1. gas-phase ligand exchange Cu(acac)2 + AlCl3 → Cu(acac)Cl + Al(acac)Cl2, acac: acetylacetonate: collision theory for hard spheres 5 Å across (remark: not checked against measurements; no saddle was found, and the real rate may be far lower; one step's saddle wasn't found in DFT) log10 of an upper bound on the rate constant in cm³ molecule⁻¹ s⁻¹ (100 °C, high-pressure limit) -9.6, log10 of an upper bound on the rate constant in cm³ molecule⁻¹ s⁻¹ (200 °C, high-pressure limit) -9.6, log10 of an upper bound on the rate constant in cm³ molecule⁻¹ s⁻¹ (300 °C, high-pressure limit) -9.5, log10 of an upper bound on the rate constant in cm³ molecule⁻¹ s⁻¹ (400 °C, high-pressure limit) -9.5
2. exchange reaction TaCl5(g) + AlI3(g) → TaCl4I(g) + AlClI2(g): collision-limit rate theory on ωB97M-V//ωB97X-D3(BJ) (remark: not checked against measurements; no saddle was found, and the real rate may be far lower) log10 of an upper bound on the rate constant in cm³ molecule⁻¹ s⁻¹ (100 °C, high-pressure limit) -10.0, log10 of an upper bound on the rate constant in cm³ molecule⁻¹ s⁻¹ (200 °C, high-pressure limit) -9.9, log10 of an upper bound on the rate constant in cm³ molecule⁻¹ s⁻¹ (300 °C, high-pressure limit) -9.8, log10 of an upper bound on the rate constant in cm³ molecule⁻¹ s⁻¹ (400 °C, high-pressure limit) -9.8
3. the gas-phase ligand exchange MoI4 + Al(CH3)2Cl → MoClI3 + Al(CH3)2I: collision-limit rate theory on CCSD(T)//ωB97X-D3(BJ) (remark: not checked against measurements; no saddle was found, and the real rate may be far lower) log10 of an upper bound on the rate constant in cm³ molecule⁻¹ s⁻¹ (100 °C, high-pressure limit) -12.7, log10 of an upper bound on the rate constant in cm³ molecule⁻¹ s⁻¹ (200 °C, high-pressure limit) -11.8, log10 of an upper bound on the rate constant in cm³ molecule⁻¹ s⁻¹ (300 °C, high-pressure limit) -11.2, log10 of an upper bound on the rate constant in cm³ molecule⁻¹ s⁻¹ (400 °C, high-pressure limit) -10.8
4. exchange reaction Ti(CH3)Cl3(g) + BH3(g) → TiH(CH3)Cl2(g) + BH2Cl(g): collision-limit rate theory on PW6B95-D3(BJ)//ωB97X-D3(BJ) (remark: not checked against measurements; no saddle was found, and the real rate may be far lower; the pair may be trapped as a complex) log10 of an upper bound on the rate constant in cm³ molecule⁻¹ s⁻¹ (100 °C, high-pressure limit) -20.5, log10 of an upper bound on the rate constant in cm³ molecule⁻¹ s⁻¹ (200 °C, high-pressure limit) -17.8, log10 of an upper bound on the rate constant in cm³ molecule⁻¹ s⁻¹ (300 °C, high-pressure limit) -16.0, log10 of an upper bound on the rate constant in cm³ molecule⁻¹ s⁻¹ (400 °C, high-pressure limit) -14.7
5. exchange reaction AlH(CH3)2(g) + Al(C2H5)3(g) → Al(C2H5)(CH3)2(g) + AlH(C2H5)2(g): collision theory for hard spheres 5 Å across (remark: not checked against measurements; no saddle was found, and the real rate may be far lower) log10 of an upper bound on the rate constant in cm³ molecule⁻¹ s⁻¹ (100 °C, high-pressure limit) -9.5, log10 of an upper bound on the rate constant in cm³ molecule⁻¹ s⁻¹ (200 °C, high-pressure limit) -9.5, log10 of an upper bound on the rate constant in cm³ molecule⁻¹ s⁻¹ (300 °C, high-pressure limit) -9.4, log10 of an upper bound on the rate constant in cm³ molecule⁻¹ s⁻¹ (400 °C, high-pressure limit) -9.4
6. the gas-phase oxidative addition Rh(C2H4)Cp + SiH2Cl2 → Rh(SiH2Cl)(C2H4)CpCl: collision theory for hard spheres 5 Å across (remark: not checked against measurements; no saddle was found, and the real rate may be far lower; may be far slower at low pressure) log10 of an upper bound on the rate constant in cm³ molecule⁻¹ s⁻¹ (100 °C, high-pressure limit) -9.6, log10 of an upper bound on the rate constant in cm³ molecule⁻¹ s⁻¹ (200 °C, high-pressure limit) -9.5, log10 of an upper bound on the rate constant in cm³ molecule⁻¹ s⁻¹ (300 °C, high-pressure limit) -9.5, log10 of an upper bound on the rate constant in cm³ molecule⁻¹ s⁻¹ (400 °C, high-pressure limit) -9.4
7. exchange reaction HfF4(g) + Zn(C2H5)2(g) → Hf(C2H5)F3(g) + Zn(C2H5)F(g): collision-limit rate theory on r2SCAN-D4//ωB97X-D3(BJ) (remark: not checked against measurements; no saddle was found, and the real rate may be far lower) log10 of an upper bound on the rate constant in cm³ molecule⁻¹ s⁻¹ (100 °C, high-pressure limit) -22.5, log10 of an upper bound on the rate constant in cm³ molecule⁻¹ s⁻¹ (200 °C, high-pressure limit) -19.5, log10 of an upper bound on the rate constant in cm³ molecule⁻¹ s⁻¹ (300 °C, high-pressure limit) -17.6, log10 of an upper bound on the rate constant in cm³ molecule⁻¹ s⁻¹ (400 °C, high-pressure limit) -16.2
8. the gas-phase ligand exchange TiF4 + BH3 → TiHF3 + BH2F: collision-limit rate theory on PBE0-D3(BJ)//ωB97X-D3(BJ) (remark: not checked against measurements; no saddle was found, and the real rate may be far lower) log10 of an upper bound on the rate constant in cm³ molecule⁻¹ s⁻¹ (100 °C, high-pressure limit) -14.6, log10 of an upper bound on the rate constant in cm³ molecule⁻¹ s⁻¹ (200 °C, high-pressure limit) -13.1, log10 of an upper bound on the rate constant in cm³ molecule⁻¹ s⁻¹ (300 °C, high-pressure limit) -12.2, log10 of an upper bound on the rate constant in cm³ molecule⁻¹ s⁻¹ (400 °C, high-pressure limit) -11.5
9. insertion channel of the gas-phase SiF2 + TaF5 reaction leading to Ta(SiF3)F4: collision theory for hard spheres 5 Å across (remark: not checked against measurements; no saddle was found, and the real rate may be far lower; may be far slower at low pressure) log10 of an upper bound on the rate constant in cm³ molecule⁻¹ s⁻¹ (100 °C, high-pressure limit) -9.5, log10 of an upper bound on the rate constant in cm³ molecule⁻¹ s⁻¹ (200 °C, high-pressure limit) -9.5, log10 of an upper bound on the rate constant in cm³ molecule⁻¹ s⁻¹ (300 °C, high-pressure limit) -9.4, log10 of an upper bound on the rate constant in cm³ molecule⁻¹ s⁻¹ (400 °C, high-pressure limit) -9.4
10. the gas-phase ligand exchange IrH(CO)4 + AlCl3 → IrCl(CO)4 + AlHCl2: collision-limit rate theory on ωB97M-V//ωB97X-D3(BJ) (remark: not checked against measurements; no saddle was found, and the real rate may be far lower; one step's saddle wasn't found in DFT) log10 of an upper bound on the rate constant in cm³ molecule⁻¹ s⁻¹ (100 °C, high-pressure limit) -30.0, log10 of an upper bound on the rate constant in cm³ molecule⁻¹ s⁻¹ (200 °C, high-pressure limit) -25.6, log10 of an upper bound on the rate constant in cm³ molecule⁻¹ s⁻¹ (300 °C, high-pressure limit) -22.7, log10 of an upper bound on the rate constant in cm³ molecule⁻¹ s⁻¹ (400 °C, high-pressure limit) -20.6
11. the gas-phase ligand exchange MoBr4 + Al(CH3)2Cl → MoBr3Cl + Al(CH3)2Br: collision-limit rate theory on CCSD(T)//ωB97X-D3(BJ) (remark: not checked against measurements; no saddle was found, and the real rate may be far lower) log10 of an upper bound on the rate constant in cm³ molecule⁻¹ s⁻¹ (100 °C, high-pressure limit) -10.5, log10 of an upper bound on the rate constant in cm³ molecule⁻¹ s⁻¹ (200 °C, high-pressure limit) -10.2, log10 of an upper bound on the rate constant in cm³ molecule⁻¹ s⁻¹ (300 °C, high-pressure limit) -10.0, log10 of an upper bound on the rate constant in cm³ molecule⁻¹ s⁻¹ (400 °C, high-pressure limit) -9.8
12. exchange reaction MoO2Br2(g) + AlI3(g) → MoO2BrI(g) + AlBrI2(g): collision theory for hard spheres 5 Å across (remark: not checked against measurements; no saddle was found, and the real rate may be far lower) log10 of an upper bound on the rate constant in cm³ molecule⁻¹ s⁻¹ (100 °C, high-pressure limit) -9.8, log10 of an upper bound on the rate constant in cm³ molecule⁻¹ s⁻¹ (200 °C, high-pressure limit) -9.7, log10 of an upper bound on the rate constant in cm³ molecule⁻¹ s⁻¹ (300 °C, high-pressure limit) -9.7, log10 of an upper bound on the rate constant in cm³ molecule⁻¹ s⁻¹ (400 °C, high-pressure limit) -9.7
13. the gas-phase reaction Hf(N(CH3)2)3Cp + Si(OH)(NH2)3 → Hf(OSi(NH2)3)(N(CH3)2)2Cp + HN(CH3)2, second reactant: a molecular model of a silanol on nitride; surface modeled: silicon nitride: collision theory for hard spheres 5 Å across (remark: not checked against measurements; no saddle was found, and the real rate may be far lower) log10 of an upper bound on the rate constant in cm³ molecule⁻¹ s⁻¹ (100 °C, high-pressure limit) -9.6, log10 of an upper bound on the rate constant in cm³ molecule⁻¹ s⁻¹ (200 °C, high-pressure limit) -9.5, log10 of an upper bound on the rate constant in cm³ molecule⁻¹ s⁻¹ (300 °C, high-pressure limit) -9.5, log10 of an upper bound on the rate constant in cm³ molecule⁻¹ s⁻¹ (400 °C, high-pressure limit) -9.5
14. gas-phase reaction NiCl2 + CH3OH → Ni(CH3O)Cl + HCl: collision-limit rate theory on r2SCAN-D4//ωB97X-D3(BJ) (remark: the same calculation in ωB97M-V missed its lab check on rates; no saddle was found, and the real rate may be far lower) log10 of an upper bound on the rate constant in cm³ molecule⁻¹ s⁻¹ (100 °C, high-pressure limit) -15.2, log10 of an upper bound on the rate constant in cm³ molecule⁻¹ s⁻¹ (200 °C, high-pressure limit) -13.8, log10 of an upper bound on the rate constant in cm³ molecule⁻¹ s⁻¹ (300 °C, high-pressure limit) -12.9, log10 of an upper bound on the rate constant in cm³ molecule⁻¹ s⁻¹ (400 °C, high-pressure limit) -12.3
15. the gas-phase protolysis InCl3 + CH3OH → In(CH3O)Cl2 + HCl: collision-limit rate theory on CCSD(T)//ωB97X-D3(BJ) (remark: the same calculation in ωB97M-V missed its lab check on rates; no saddle was found, and the real rate may be far lower) log10 of an upper bound on the rate constant in cm³ molecule⁻¹ s⁻¹ (100 °C, high-pressure limit) -19.7, log10 of an upper bound on the rate constant in cm³ molecule⁻¹ s⁻¹ (200 °C, high-pressure limit) -17.5, log10 of an upper bound on the rate constant in cm³ molecule⁻¹ s⁻¹ (300 °C, high-pressure limit) -16.0, log10 of an upper bound on the rate constant in cm³ molecule⁻¹ s⁻¹ (400 °C, high-pressure limit) -15.0
16. exchange reaction Nb(CH3O)5(g) + Al(CH3)3(g) → Nb(CH3O)4(CH3)(g) + Al(CH3O)(CH3)2(g): collision-limit rate theory on PBE0-D3(BJ)//ωB97X-D3(BJ) (remark: not checked against measurements; no saddle was found, and the real rate may be far lower; the pair may be trapped as a complex) log10 of an upper bound on the rate constant in cm³ molecule⁻¹ s⁻¹ (100 °C, high-pressure limit) -9.5, log10 of an upper bound on the rate constant in cm³ molecule⁻¹ s⁻¹ (200 °C, high-pressure limit) -9.5, log10 of an upper bound on the rate constant in cm³ molecule⁻¹ s⁻¹ (300 °C, high-pressure limit) -9.5, log10 of an upper bound on the rate constant in cm³ molecule⁻¹ s⁻¹ (400 °C, high-pressure limit) -9.4
17. gas-phase reaction Co(tmeda)Cl2 + BH3 → CoH(tmeda)Cl + BH2Cl, tmeda: tetramethylethylenediamine: collision-limit rate theory on r2SCAN-D4//ωB97X-D3(BJ) (remark: not checked against measurements; no saddle was found, and the real rate may be far lower) log10 of an upper bound on the rate constant in cm³ molecule⁻¹ s⁻¹ (100 °C, high-pressure limit) -18.8, log10 of an upper bound on the rate constant in cm³ molecule⁻¹ s⁻¹ (200 °C, high-pressure limit) -16.5, log10 of an upper bound on the rate constant in cm³ molecule⁻¹ s⁻¹ (300 °C, high-pressure limit) -14.9, log10 of an upper bound on the rate constant in cm³ molecule⁻¹ s⁻¹ (400 °C, high-pressure limit) -13.8
18. insertion channel of the gas-phase SiF2 + ScCl3 reaction leading to Sc(SiClF2)Cl2: collision-limit rate theory on CCSD(T)//ωB97X-D3(BJ) (remark: the same calculation in ωB97M-V missed its lab check on rates; no saddle was found, and the real rate may be far lower; one step's saddle wasn't found in DFT; may be far slower at low pressure; the bond is only partly broken in the product) log10 of an upper bound on the rate constant in cm³ molecule⁻¹ s⁻¹ (100 °C, high-pressure limit) -9.5, log10 of an upper bound on the rate constant in cm³ molecule⁻¹ s⁻¹ (200 °C, high-pressure limit) -9.4, log10 of an upper bound on the rate constant in cm³ molecule⁻¹ s⁻¹ (300 °C, high-pressure limit) -9.4, log10 of an upper bound on the rate constant in cm³ molecule⁻¹ s⁻¹ (400 °C, high-pressure limit) -9.4
19. the gas-phase protolysis Co(tmeda)Cl2 + N2H4 → Co(NH2NH)(tmeda)Cl + HCl, tmeda: tetramethylethylenediamine: collision-limit rate theory on PW6B95-D3(BJ)//ωB97X-D3(BJ) (remark: the same calculation in ωB97M-V missed its lab check on rates; no saddle was found, and the real rate may be far lower) log10 of an upper bound on the rate constant in cm³ molecule⁻¹ s⁻¹ (100 °C, high-pressure limit) -27.9, log10 of an upper bound on the rate constant in cm³ molecule⁻¹ s⁻¹ (200 °C, high-pressure limit) -24.1, log10 of an upper bound on the rate constant in cm³ molecule⁻¹ s⁻¹ (300 °C, high-pressure limit) -21.6, log10 of an upper bound on the rate constant in cm³ molecule⁻¹ s⁻¹ (400 °C, high-pressure limit) -19.8
20. gas-phase protolysis Ni(tmeda)Cl2 + N2H4 → Ni(NH2NH)(tmeda)Cl + HCl, tmeda: tetramethylethylenediamine: collision-limit rate theory on PW6B95-D3(BJ)//ωB97X-D3(BJ) (remark: the same calculation in ωB97M-V missed its lab check on rates; no saddle was found, and the real rate may be far lower; a ground state's spin is unsure) log10 of an upper bound on the rate constant in cm³ molecule⁻¹ s⁻¹ (100 °C, high-pressure limit) -29.6, log10 of an upper bound on the rate constant in cm³ molecule⁻¹ s⁻¹ (200 °C, high-pressure limit) -25.5, log10 of an upper bound on the rate constant in cm³ molecule⁻¹ s⁻¹ (300 °C, high-pressure limit) -22.8, log10 of an upper bound on the rate constant in cm³ molecule⁻¹ s⁻¹ (400 °C, high-pressure limit) -20.8
21. the gas-phase reaction WCl5 + Si(NH2)3 → WCl4 + SiCl(NH2)3, second reactant: a molecular model of a K centre, which is a threefold Si with an unpaired electron; surface modeled: silicon nitride: collision theory for hard spheres 5 Å across (remark: not checked against measurements; no saddle was found, and the real rate may be far lower; the pair has a much lower bound form, so the molecule may stay on the site instead) log10 of an upper bound on the rate constant in cm³ molecule⁻¹ s⁻¹ (100 °C, high-pressure limit) -9.6, log10 of an upper bound on the rate constant in cm³ molecule⁻¹ s⁻¹ (200 °C, high-pressure limit) -9.5, log10 of an upper bound on the rate constant in cm³ molecule⁻¹ s⁻¹ (300 °C, high-pressure limit) -9.5, log10 of an upper bound on the rate constant in cm³ molecule⁻¹ s⁻¹ (400 °C, high-pressure limit) -9.4
22. gas-phase ligand exchange CoCp2 + AlH3 → CoHCp + AlH2Cp: collision-limit rate theory on r2SCAN-D4//ωB97X-D3(BJ) (remark: not checked against measurements; no saddle was found, and the real rate may be far lower; needs a change of spin, so may be far slower) log10 of an upper bound on the rate constant in cm³ molecule⁻¹ s⁻¹ (100 °C, quartet path, high-pressure limit) -22.4, log10 of an upper bound on the rate constant in cm³ molecule⁻¹ s⁻¹ (200 °C, quartet path, high-pressure limit) -18.9, log10 of an upper bound on the rate constant in cm³ molecule⁻¹ s⁻¹ (300 °C, quartet path, high-pressure limit) -16.6, log10 of an upper bound on the rate constant in cm³ molecule⁻¹ s⁻¹ (400 °C, quartet path, high-pressure limit) -15.0
23. vapor-phase exchange reaction of InCl3 with SiH3N(CH3)2 yielding In(N(CH3)2)Cl2 and SiH3Cl: collision-limit rate theory on PBE0-D3(BJ)//ωB97X-D3(BJ) (remark: not checked against measurements; no saddle was found, and the real rate may be far lower; the pair may be trapped as a complex) log10 of an upper bound on the rate constant in cm³ molecule⁻¹ s⁻¹ (100 °C, high-pressure limit) -16.3, log10 of an upper bound on the rate constant in cm³ molecule⁻¹ s⁻¹ (200 °C, high-pressure limit) -15.0, log10 of an upper bound on the rate constant in cm³ molecule⁻¹ s⁻¹ (300 °C, high-pressure limit) -14.1, log10 of an upper bound on the rate constant in cm³ molecule⁻¹ s⁻¹ (400 °C, high-pressure limit) -13.5
24. gas-phase reaction HfCl4 + Si(O)(OSiH3)2 → Hf(OSiCl(OSiH3)2)Cl3, second reactant: a molecular model of a silanone, which is an Si=O; surface modeled: silica: collision theory for hard spheres 5 Å across (remark: not checked against measurements; no saddle was found, and the real rate may be far lower) log10 of an upper bound on the rate constant in cm³ molecule⁻¹ s⁻¹ (100 °C, high-pressure limit) -9.6, log10 of an upper bound on the rate constant in cm³ molecule⁻¹ s⁻¹ (200 °C, high-pressure limit) -9.6, log10 of an upper bound on the rate constant in cm³ molecule⁻¹ s⁻¹ (300 °C, high-pressure limit) -9.6, log10 of an upper bound on the rate constant in cm³ molecule⁻¹ s⁻¹ (400 °C, high-pressure limit) -9.5
25. gas-phase protolysis Al(N(CH3)2)3 + HI → Al(N(CH3)2)2I + HN(CH3)2: collision theory for hard spheres 5 Å across (remark: not checked against measurements; no saddle was found, and the real rate may be far lower; the pair may be trapped as a complex) log10 of an upper bound on the rate constant in cm³ molecule⁻¹ s⁻¹ (100 °C, high-pressure limit) -9.6, log10 of an upper bound on the rate constant in cm³ molecule⁻¹ s⁻¹ (200 °C, high-pressure limit) -9.5, log10 of an upper bound on the rate constant in cm³ molecule⁻¹ s⁻¹ (300 °C, high-pressure limit) -9.5, log10 of an upper bound on the rate constant in cm³ molecule⁻¹ s⁻¹ (400 °C, high-pressure limit) -9.5
26. gas-phase protolysis Rh(C2H4)2(acac) + CH3OH → Rh(C2H4)2(CH3O) + Hacac, Hacac: acetylacetone (enol), acac: acetylacetonate: collision-limit rate theory on PW6B95-D3(BJ)//ωB97X-D3(BJ) (remark: the same calculation in ωB97M-V missed its lab check on rates; no saddle was found, and the real rate may be far lower) log10 of an upper bound on the rate constant in cm³ molecule⁻¹ s⁻¹ (100 °C, high-pressure limit) -25.7, log10 of an upper bound on the rate constant in cm³ molecule⁻¹ s⁻¹ (200 °C, high-pressure limit) -21.9, log10 of an upper bound on the rate constant in cm³ molecule⁻¹ s⁻¹ (300 °C, high-pressure limit) -19.3, log10 of an upper bound on the rate constant in cm³ molecule⁻¹ s⁻¹ (400 °C, high-pressure limit) -17.5